Computed values

amorphous In-Ga-Zn oxide (In:Ga:Zn = 10:1:1), O atom (neighbours Ga at 2.03 Å (which has 5 O), In at 2.11 Å (6 O), In at 2.16 Å (6 O)), defect-free, quenched sample 6, rearranged to a lower form, 1 eV broadening, energy scale calibrated to ZnO's measured peak
functional: LAK with a full core hole on r2SCAN geometries
remark: not checked against measurements; a learned potential made the glass
X-ray absorption cross-section σ at O K-edge peak 1 of 5: 1.18 Mb
σ_abs at O K-edge peak 2 of 5: 0.62 Mb
O K-edge XAS peak height (absolute cross section, 3rd of 5 peaks): 0.48 Mb
peak absorption cross section σ_peak at the oxygen K edge (4th peak out of 5): 0.51 Mb
peak absorption cross section σ_peak at the oxygen K edge (5th peak out of 5): 0.45 Mb

amorphous multicomponent oxide with In, Ga and Zn cations in a mole ratio of 2:1:2, O atom (of a hydroxyl; neighbours Zn at 2.03 Å (which has 4 O), In at 2.15 Å (6 O), In at 2.29 Å (6 O); H at 1.011 Å; 1.01 Å from the defect) at interstitial H (charge +1; as a hydroxyl; nearest metals In at 2.6 Å, Zn at 2.7 Å, In at 2.7 Å, Ga at 2.7 Å and In at 3.0 Å), broadening width 1 eV, energies corrected to reproduce the experimental peak in ZnO
functional: r2SCAN with a full core hole
remark: not checked against measurements; a learned potential made the glass
X-ray absorption cross-section σ at O K-edge peak 1 of 2: 0.90 Mb
σ_abs at O K-edge peak 2 of 2: 1.71 Mb

amorphous InGaZnO4 quenched at 3 K/ps, O atom (neighbours Ga at 1.79 Å (which has 4 O), Zn at 1.90 Å (4 O), In at 2.15 Å (6 O)), pristine, quenched model 5, 1 eV broadening, energies calibrated against the measured ZnO peak
functional: r2SCAN with a full core hole
remark: not checked against measurements; a learned potential made the glass
X-ray absorption cross-section σ at O K-edge peak 1 of 2: 1.17 Mb
σ_abs at O K-edge peak 2 of 2: 0.95 Mb

amorphous In-Zn oxide (In:Zn = 1:1), O atom (neighbours In at 2.05 Å (which has 5 O), Zn at 2.16 Å (5 O), In at 2.18 Å (6 O), In at 2.22 Å (6 O)), defect-free, quenched sample 6, 1 eV broadening, energy scale calibrated to ZnO's measured peak
functional: LAK with a full core hole on r2SCAN geometries
remark: not checked against measurements; a learned potential made the glass
X-ray absorption cross-section σ at O K-edge peak 1 of 4: 0.93 Mb
σ_abs at O K-edge peak 2 of 4: 0.78 Mb
O K-edge XAS peak height (absolute cross section, 3rd of 4 peaks): 0.57 Mb
peak absorption cross section σ_peak at the oxygen K edge (4th peak out of 4): 0.38 Mb

amorphous In-Ga oxide (In:Ga = 1:2), O atom (neighbours Ga at 1.82 Å (which has 5 O), Ga at 1.97 Å (5 O), In at 2.09 Å (5 O)), defect-free, quenched sample 5, 1 eV broadening, energy scale calibrated to ZnO's measured peak
functional: r2SCAN with half a core hole
remark: not checked against measurements; a learned potential made the glass
X-ray absorption cross-section σ at O K-edge peak 1 of 3: 0.51 Mb
σ_abs at O K-edge peak 2 of 3: 0.78 Mb
O K-edge XAS peak height (absolute cross section, 3rd of 3 peaks): 1.04 Mb

amorphous In-Ga oxide (In:Ga = 2:1), O atom (neighbours Ga at 1.81 Å (which has 4 O), In at 2.13 Å (5 O), In at 2.15 Å (7 O); 2.25 Å from the defect) at an O vacancy (charge +2; the missing O was bonded to 2 In and 2 Ga; nearest metals Ga at 2.2 Å, In at 2.6 Å, In at 2.7 Å, Ga at 2.7 Å and Ga at 3.4 Å), 1 eV broadening, energy scale calibrated to ZnO's measured peak
functional: r2SCAN with a full core hole
remark: not checked against measurements; a learned potential made the glass
X-ray absorption cross-section σ at O K-edge peak 1 of 2: 1.06 Mb
σ_abs at O K-edge peak 2 of 2: 0.74 Mb

amorphous multicomponent oxide with In, Ga and Zn cations in a mole ratio of 3:1:2, O atom (neighbours Zn at 1.95 Å (which has 4 O), Zn at 2.14 Å (4 O), In at 2.16 Å (5 O), In at 2.25 Å (5 O); 2.63 Å from the defect) at an O vacancy (charge 0; the missing O was bonded to 1 In and 3 Zn; nearest metals In at 1.7 Å, Zn at 2.0 Å, Zn at 2.3 Å, Zn at 2.5 Å and Zn at 3.4 Å), broadening width 1 eV, energies corrected to reproduce the experimental peak in ZnO
functional: r2SCAN with half a core hole
remark: not checked against measurements; a learned potential made the glass; it may ionize in a larger cell
X-ray absorption cross-section σ at O K-edge peak 1 of 4: 1.04 Mb
σ_abs at O K-edge peak 2 of 4: 0.90 Mb
O K-edge XAS peak height (absolute cross section, 3rd of 4 peaks): 0.73 Mb
peak absorption cross section σ_peak at the oxygen K edge (4th peak out of 4): 0.49 Mb

amorphous Ga-Zn oxide (Ga:Zn = 5:1), O atom (neighbours Ga at 1.83 Å (which has 4 O), Ga at 1.85 Å (4 O), Zn at 2.04 Å (4 O)), defect-free, quenched sample 2, 1 eV broadening, energy scale calibrated to ZnO's measured peak
functional: r2SCAN with half a core hole
remark: not checked against measurements; a learned potential made the glass
X-ray absorption cross-section σ at O K-edge peak 1 of 3: 1.24 Mb
σ_abs at O K-edge peak 2 of 3: 0.74 Mb
O K-edge XAS peak height (absolute cross section, 3rd of 3 peaks): 0.62 Mb

amorphous In-Zn-O with In:Zn = 1:3, O atom (neighbours Zn at 1.89 Å (which has 4 O), Zn at 1.95 Å (4 O), In at 2.09 Å (5 O), Zn at 2.10 Å (5 O)), pristine, quenched model 7, 1 eV broadening, energies calibrated against the measured ZnO peak
functional: r2SCAN with half a core hole
remark: not checked against measurements; a learned potential made the glass
X-ray absorption cross-section σ at O K-edge peak 1 of 4: 0.71 Mb
σ_abs at O K-edge peak 2 of 4: 0.96 Mb
O K-edge XAS peak height (absolute cross section, 3rd of 4 peaks): 0.85 Mb
peak absorption cross section σ_peak at the oxygen K edge (4th peak out of 4): 0.44 Mb

amorphous multicomponent oxide with In, Ga and Zn cations in a mole ratio of 1:2:1, O atom (neighbours Ga at 1.93 Å (which has 4 O), Ga at 1.93 Å (4 O), Zn at 1.99 Å (4 O), Zn at 2.20 Å (4 O); 2.36 Å from the defect) at an O vacancy (charge +2; the missing O was bonded to 1 In, 2 Ga and 1 Zn; nearest metals In at 2.2 Å, Ga at 2.3 Å, Ga at 2.3 Å, Zn at 2.4 Å and Ga at 3.2 Å), broadening width 1 eV, energies corrected to reproduce the experimental peak in ZnO
functional: r2SCAN with a full core hole
remark: not checked against measurements; a learned potential made the glass; includes a lasting rearrangement of the glass
X-ray absorption cross-section σ at O K-edge peak 1 of 2: 1.71 Mb
σ_abs at O K-edge peak 2 of 2: 0.38 Mb

amorphous Ga-Zn oxide (Ga:Zn = 1:1), O atom (neighbours Ga at 1.81 Å (which has 4 O), Ga at 1.83 Å (4 O), Zn at 2.04 Å (4 O); 2.28 Å from the defect) at an O vacancy (charge +2; the missing O was bonded to 1 Ga and 3 Zn; nearest metals Zn at 2.0 Å, Zn at 2.3 Å, Zn at 2.5 Å, Ga at 3.2 Å and Ga at 3.2 Å), 1 eV broadening, energy scale calibrated to ZnO's measured peak
functional: r2SCAN with half a core hole
remark: not checked against measurements; a learned potential made the glass; includes a lasting rearrangement of the glass
X-ray absorption cross-section σ at O K-edge peak 1 of 4: 0.99 Mb
σ_abs at O K-edge peak 2 of 4: 0.82 Mb
O K-edge XAS peak height (absolute cross section, 3rd of 4 peaks): 0.87 Mb
peak absorption cross section σ_peak at the oxygen K edge (4th peak out of 4): 0.50 Mb

amorphous In-Zn-O with In:Zn = 2:1, O atom (neighbours In at 2.08 Å (which has 6 O), In at 2.10 Å (5 O), In at 2.14 Å (5 O); 2.88 Å from the defect) at an O vacancy (charge 0; the missing O was bonded to 3 In; nearest metals In at 1.6 Å, In at 2.0 Å, In at 2.3 Å, In at 3.6 Å and In at 3.6 Å), broadening width 1 eV, energies corrected to reproduce the experimental peak in ZnO
functional: r2SCAN with a full core hole
remark: not checked against measurements; a learned potential made the glass; it may ionize in a larger cell
X-ray absorption cross-section σ at O K-edge peak 1 of 4: 0.95 Mb
σ_abs at O K-edge peak 2 of 4: 0.65 Mb
O K-edge XAS peak height (absolute cross section, 3rd of 4 peaks): 0.62 Mb
peak absorption cross section σ_peak at the oxygen K edge (4th peak out of 4): 0.51 Mb

amorphous multicomponent oxide with In, Ga and Zn cations in a mole ratio of 2:1:3, O atom (neighbours In at 2.11 Å (which has 5 O), In at 2.17 Å (6 O), In at 2.17 Å (6 O), In at 2.22 Å (6 O)), pristine, quenched model 7, 1 eV broadening, energies calibrated against the measured ZnO peak
functional: r2SCAN with a full core hole
remark: not checked against measurements; a learned potential made the glass
X-ray absorption cross-section σ at O K-edge peak 1 of 3: 0.98 Mb
σ_abs at O K-edge peak 2 of 3: 0.61 Mb
O K-edge XAS peak height (absolute cross section, 3rd of 3 peaks): 1.09 Mb

amorphous In-Ga oxide (In:Ga = 3:1), O atom (neighbours Ga at 1.85 Å (which has 4 O), In at 2.10 Å (5 O), In at 2.19 Å (5 O), In at 2.64 Å (6 O)), defect-free, quenched sample 6, 1 eV broadening, energy scale calibrated to ZnO's measured peak
functional: LAK with a full core hole on r2SCAN geometries
remark: not checked against measurements; a learned potential made the glass
X-ray absorption cross-section σ at O K-edge peak 1 of 3: 0.93 Mb
σ_abs at O K-edge peak 2 of 3: 0.83 Mb
O K-edge XAS peak height (absolute cross section, 3rd of 3 peaks): 0.37 Mb

amorphous In-Zn oxide (In:Zn = 5:1), O atom (neighbours Zn at 1.98 Å (which has 5 O), Zn at 2.02 Å (4 O), In at 2.11 Å (6 O), In at 2.40 Å (6 O)), defect-free, quenched sample 7, 1 eV broadening, energy scale calibrated to ZnO's measured peak
functional: r2SCAN with a full core hole
remark: not checked against measurements; a learned potential made the glass
X-ray absorption cross-section σ at O K-edge peak 1 of 4: 0.98 Mb
σ_abs at O K-edge peak 2 of 4: 0.80 Mb
O K-edge XAS peak height (absolute cross section, 3rd of 4 peaks): 0.74 Mb
peak absorption cross section σ_peak at the oxygen K edge (4th peak out of 4): 0.40 Mb

amorphous multicomponent oxide with In, Ga and Zn cations in a mole ratio of 4:1:1, O atom (neighbours Ga at 2.01 Å (which has 6 O), In at 2.14 Å (5 O), In at 2.19 Å (6 O)), quench 5, defect-free, rearranged to lower energy, 1 eV broadening, energies calibrated to expt. ZnO peak
functional: LAK with a full core hole on r2SCAN geometries
remark: not checked against measurements; a learned potential made the glass
X-ray absorption cross-section σ at O K-edge peak 1 of 5: 0.77 Mb
σ_abs at O K-edge peak 2 of 5: 0.71 Mb
O K-edge XAS peak height (absolute cross section, 3rd of 5 peaks): 0.62 Mb
peak absorption cross section σ_peak at the oxygen K edge (4th peak out of 5): 0.70 Mb
peak absorption cross section σ_peak at the oxygen K edge (5th peak out of 5): 0.38 Mb

amorphous multicomponent oxide with In, Ga and Zn cations in a mole ratio of 3:1:1, O atom (neighbours In at 2.11 Å (which has 5 O), In at 2.16 Å (5 O), In at 2.26 Å (5 O), In at 2.52 Å (6 O)), pristine, quenched model 8, 1 eV broadening, energies calibrated against the measured ZnO peak
functional: r2SCAN with a full core hole
remark: not checked against measurements; a learned potential made the glass
X-ray absorption cross-section σ at O K-edge peak 1 of 3: 1.09 Mb
σ_abs at O K-edge peak 2 of 3: 0.83 Mb
O K-edge XAS peak height (absolute cross section, 3rd of 3 peaks): 0.35 Mb

amorphous multicomponent oxide with In, Ga and Zn cations in a mole ratio of 3:2:1, O atom (neighbours Zn at 1.98 Å (which has 4 O), In at 2.11 Å (6 O), In at 2.12 Å (5 O), Zn at 2.21 Å (5 O)), pristine, quenched model 6, 1 eV broadening, energies calibrated against the measured ZnO peak
functional: r2SCAN with half a core hole
remark: not checked against measurements; a learned potential made the glass
X-ray absorption cross-section σ at O K-edge peak 1 of 4: 0.84 Mb
σ_abs at O K-edge peak 2 of 4: 0.94 Mb
O K-edge XAS peak height (absolute cross section, 3rd of 4 peaks): 0.68 Mb
peak absorption cross section σ_peak at the oxygen K edge (4th peak out of 4): 0.63 Mb

amorphous multicomponent oxide with In, Ga and Zn cations in a mole ratio of 1:4:1, O atom (neighbours Ga at 1.91 Å (which has 4 O), Zn at 1.98 Å (4 O), In at 2.12 Å (6 O), In at 2.24 Å (5 O)), pristine, quenched model 7, 1 eV broadening, energies calibrated against the measured ZnO peak
functional: LAK with a full core hole on r2SCAN geometries
remark: not checked against measurements; a learned potential made the glass
X-ray absorption cross-section σ at O K-edge peak 1 of 2: 1.12 Mb
σ_abs at O K-edge peak 2 of 2: 0.98 Mb

amorphous Ga-Zn-O with Ga:Zn = 1:2, O atom (neighbours Ga at 1.83 Å (which has 4 O), Zn at 2.03 Å (4 O), Zn at 2.03 Å (4 O), Zn at 2.11 Å (5 O)), pristine, quenched model 3, 1 eV broadening, energies calibrated against the measured ZnO peak
functional: LAK with a full core hole on r2SCAN geometries
remark: not checked against measurements; a learned potential made the glass
X-ray absorption cross-section σ at O K-edge peak 1 of 2: 1.16 Mb
σ_abs at O K-edge peak 2 of 2: 0.46 Mb

amorphous multicomponent oxide with In, Ga and Zn cations in a mole ratio of 1:1:4, O atom (of a hydroxyl; neighbours Ga at 1.87 Å (which has 4 O), Ga at 1.94 Å (5 O); H at 0.990 Å; 0.99 Å from the defect) at interstitial H (charge +1; as a hydroxyl; nearest metals Zn at 2.3 Å, Ga at 2.4 Å, Zn at 2.5 Å, Ga at 2.6 Å and Zn at 3.1 Å), broadening width 1 eV, energies corrected to reproduce the experimental peak in ZnO
functional: LAK with a full core hole on r2SCAN geometries
remark: not checked against measurements; a learned potential made the glass; includes a lasting rearrangement of the glass
X-ray absorption cross-section σ at O K-edge peak 1 of 2: 1.04 Mb
σ_abs at O K-edge peak 2 of 2: 1.25 Mb

amorphous multicomponent oxide with In, Ga and Zn cations in a mole ratio of 1:1:2, O atom (neighbours Ga at 1.86 Å (which has 4 O), In at 2.07 Å (6 O), In at 2.09 Å (5 O)), pristine, quenched model 8, 1 eV broadening, energies calibrated against the measured ZnO peak
functional: r2SCAN with a full core hole
remark: not checked against measurements; a learned potential made the glass
X-ray absorption cross-section σ at O K-edge peak 1 of 3: 1.11 Mb
σ_abs at O K-edge peak 2 of 3: 0.79 Mb
O K-edge XAS peak height (absolute cross section, 3rd of 3 peaks): 0.59 Mb

amorphous multicomponent oxide with In, Ga and Zn cations in a mole ratio of 4:2:3, O atom (neighbours Ga at 1.91 Å (which has 4 O), Zn at 2.03 Å (4 O), In at 2.11 Å (4 O), In at 2.22 Å (5 O); 2.43 Å from the defect) at an O vacancy (charge +2; the missing O was bonded to 2 In, 1 Ga and 1 Zn; nearest metals In at 2.0 Å, Zn at 2.3 Å, Ga at 2.3 Å, In at 2.7 Å and In at 3.4 Å), broadening width 1 eV, energies corrected to reproduce the experimental peak in ZnO
functional: r2SCAN with a full core hole
remark: not checked against measurements; a learned potential made the glass; the structure isn't a minimum in HSE06
X-ray absorption cross-section σ at O K-edge peak 1 of 4: 0.82 Mb
σ_abs at O K-edge peak 2 of 4: 0.95 Mb
O K-edge XAS peak height (absolute cross section, 3rd of 4 peaks): 0.96 Mb
peak absorption cross section σ_peak at the oxygen K edge (4th peak out of 4): 0.52 Mb

amorphous multicomponent oxide with In, Ga and Zn cations in a mole ratio of 2:3:1, O atom (neighbours Zn at 1.98 Å (which has 4 O), In at 2.11 Å (5 O), In at 2.11 Å (6 O)), pristine, quenched model 8, 1 eV broadening, energies calibrated against the measured ZnO peak
functional: LAK with a full core hole on r2SCAN geometries
remark: not checked against measurements; a learned potential made the glass
X-ray absorption cross-section σ at O K-edge peak 1 of 4: 0.95 Mb
σ_abs at O K-edge peak 2 of 4: 0.74 Mb
O K-edge XAS peak height (absolute cross section, 3rd of 4 peaks): 0.67 Mb
peak absorption cross section σ_peak at the oxygen K edge (4th peak out of 4): 0.54 Mb

amorphous In-Ga-Zn oxide (In:Ga:Zn = 2:1:1), O atom (neighbours Ga at 1.83 Å (which has 4 O), In at 2.19 Å (5 O), In at 2.21 Å (6 O), In at 2.58 Å (6 O)), defect-free, quenched sample 5, 1 eV broadening, energy scale calibrated to ZnO's measured peak
functional: r2SCAN with a full core hole
remark: not checked against measurements; a learned potential made the glass
X-ray absorption cross-section σ at O K-edge peak 1 of 3: 1.04 Mb
σ_abs at O K-edge peak 2 of 3: 1.01 Mb
O K-edge XAS peak height (absolute cross section, 3rd of 3 peaks): 0.40 Mb

amorphous Ga-Zn-O with Ga:Zn = 1:5, O atom (neighbours Ga at 1.85 Å (which has 4 O), Zn at 1.91 Å (4 O), Zn at 2.04 Å (4 O), Zn at 2.09 Å (4 O)), pristine, quenched model 5, 1 eV broadening, energies calibrated against the measured ZnO peak
functional: r2SCAN with half a core hole
remark: not checked against measurements; a learned potential made the glass
X-ray absorption cross-section σ at O K-edge peak 1 of 2: 1.01 Mb
σ_abs at O K-edge peak 2 of 2: 1.38 Mb

amorphous In-Ga-O with In:Ga = 1:5, O atom (neighbours Ga at 1.86 Å (which has 4 O), Ga at 1.93 Å (4 O), Ga at 1.94 Å (4 O); 2.1 Å from the defect) at an O vacancy (charge +2; the missing O was bonded to 3 Ga; nearest metals Ga at 2.0 Å, Ga at 2.2 Å, Ga at 2.3 Å, Ga at 3.2 Å and Ga at 3.9 Å), broadening width 1 eV, energies corrected to reproduce the experimental peak in ZnO
functional: LAK with a full core hole on r2SCAN geometries
remark: not checked against measurements; a learned potential made the glass
X-ray absorption cross-section σ at O K-edge peak 1 of 3: 1.08 Mb
σ_abs at O K-edge peak 2 of 3: 0.90 Mb
O K-edge XAS peak height (absolute cross section, 3rd of 3 peaks): 0.39 Mb

amorphous In-Ga-Zn oxide (In:Ga:Zn = 1:3:2), O atom (neighbours Ga at 1.80 Å (which has 4 O), Ga at 1.86 Å (4 O), Zn at 2.05 Å (5 O); 3.01 Å from the defect) at an O vacancy (charge 0; the missing O was bonded to 1 In and 2 Ga; nearest metals Ga at 1.8 Å, In at 1.8 Å, Ga at 2.8 Å, Ga at 3.3 Å and Zn at 3.3 Å), 1 eV broadening, energy scale calibrated to ZnO's measured peak
functional: LAK with a full core hole on r2SCAN geometries
remark: not checked against measurements; a learned potential made the glass
X-ray absorption cross-section σ at O K-edge peak 1 of 4: 0.86 Mb
σ_abs at O K-edge peak 2 of 4: 0.65 Mb
O K-edge XAS peak height (absolute cross section, 3rd of 4 peaks): 0.79 Mb
peak absorption cross section σ_peak at the oxygen K edge (4th peak out of 4): 0.46 Mb

amorphous In-Ga-Zn oxide (In:Ga:Zn = 5:1:3), O atom (neighbours In at 2.10 Å (which has 5 O), In at 2.13 Å (6 O), In at 2.17 Å (6 O), In at 2.55 Å (6 O)), defect-free, quenched sample 5, 1 eV broadening, energy scale calibrated to ZnO's measured peak
functional: r2SCAN with half a core hole
remark: not checked against measurements; a learned potential made the glass
X-ray absorption cross-section σ at O K-edge peak 1 of 3: 1.11 Mb
σ_abs at O K-edge peak 2 of 3: 0.99 Mb
O K-edge XAS peak height (absolute cross section, 3rd of 3 peaks): 0.49 Mb

amorphous In-Zn-O with In:Zn = 1:2, O atom (of a hydroxyl; neighbours In at 2.15 Å (which has 6 O), In at 2.16 Å (5 O); H at 1.005 Å; 1.01 Å from the defect) at interstitial H (charge +1; as a hydroxyl; nearest metals Zn at 2.2 Å, In at 2.5 Å, In at 2.7 Å, Zn at 2.8 Å and Zn at 2.9 Å), broadening width 1 eV, energies corrected to reproduce the experimental peak in ZnO
functional: r2SCAN with half a core hole
remark: not checked against measurements; a learned potential made the glass
X-ray absorption cross-section σ at O K-edge peak 1 of 3: 0.67 Mb
σ_abs at O K-edge peak 2 of 3: 1.24 Mb
O K-edge XAS peak height (absolute cross section, 3rd of 3 peaks): 0.45 Mb